| compound | symmetry | theory | bulk modulus [GPa] |
|---|---|---|---|
| trigonal Sc4Ti2O3N3 | #164 | r2SCAN | 221 |
| YPd4Ga3 | R3 | r2SCAN | 129 |